DFT results

[Au(C$_2$H$_3$O$_2$)$_2$]⁻ dissolved in water, linear, singlet, ligand bound by 2 carboxyl O; ligand, in any protonation state: acetate by B3LYP-D4/C-PCM with no outer waters -> harmonic frequency of the highest-energy normal mode 3164 1/cm
[Cr(C$_2$H$_8$N$_2$)$_2$(H$_2$O)$_2$]³⁺(aq), octahedral, quartet, ligand bound by 4 amine N; ligand, in any protonation state: ethylenediamine by B3LYP-D4/C-PCM with no outer waters -> harmonic frequency of the highest-energy normal mode 3795 1/cm
aqueous [Mo(C6H6O7)(OH)2(H2O)], distorted octahedral, triplet, ligand bound by 1 alcohol OH and 2 carboxyl O, protonated at carboxyl O and coordinated alcohol O; ligand, in any protonation state: citrate by B3LYP-D4/C-PCM with no outer waters -> harmonic frequency of the highest-energy normal mode 3789 1/cm
aqueous species Hf(C$_6$H$_4$O$_2$)(OH)(H$_2$O)$_4$⁺, pentagonal bipyramidal, singlet, ligand bound by 2 phenolic O; ligand, in any protonation state: catecholate by B3LYP-D4/C-PCM with no outer waters -> harmonic frequency of the highest-energy normal mode 3826 1/cm
[In(C$_2$H$_8$N$_2$)$_3$]³⁺(aq), octahedral, singlet, ligand bound by 6 amine N; ligand, in any protonation state: ethylenediamine by B3LYP-D4/C-PCM with no outer waters -> harmonic frequency of the highest-energy normal mode 3544 1/cm
[Pb(C$_3$H$_2$O$_4$)(OH)(H$_2$O)$_2$]⁻ dissolved in water, distorted seesaw, singlet, ligand bound by 1 carboxyl O; ligand, in any protonation state: malonate by B3LYP-D4/C-PCM with no outer waters -> harmonic frequency of the highest-energy normal mode 3806 1/cm